Simulation summary

amorphous InGaZnO4, O atom (bonded to 2 In, 1 Ga and 1 Zn; 2.85 Å from the defect) at an O vacancy holding two H (charge 0; as two H on metals; the missing O was bonded to 2 In and 1 Zn; nearest metals In at 2.0 Å, In at 2.4 Å, Zn at 3.2 Å, Ga at 3.3 Å and Ga at 3.6 Å) by DFT-r2SCAN (remark: not checked against measurements; a learned potential made the glass; with the core hole its sign may differ) → O 1s binding energy shift without final-state effects, relative to the O average in the defect-free film -0.04 eV, initial-state contribution to the O 1s binding energy shift, referenced to the same atom with no defect present 0.03 eV